First-principles data

| Formula | Symmetry | Case | Theory | Surface energy [J/m²] |
|---|---|---|---|---|
| hexagonal La2O2S | P-3m1 | (01-11) surface | r2SCAN+rVV10 | 0.79 |
| HfCuSi | Pnma | (101) surface | r²SCAN | 2.10 |
| tetragonal In₂SnS | I4̄2d | (111) surface | r2SCAN+rVV10 | 0.59 |
| Mg2Ge2As3P | C2 | (11-1) surface | r²SCAN | 0.70 |
| orthorhombic ZnBe₂Se₃ | Imm2 | (132) surface | r²SCAN | 0.49 |
| Cu2BeSnTe4 | I-42m | (110) surface | r2SCAN+rVV10 | 0.53 |
| rhombohedral Li₂Ga₇ | R3m | (112̄0) surface | r²SCAN | 0.91 |
| Sc6Ni2In | Immm | (110) surface, no spin | r²SCAN | 1.37 |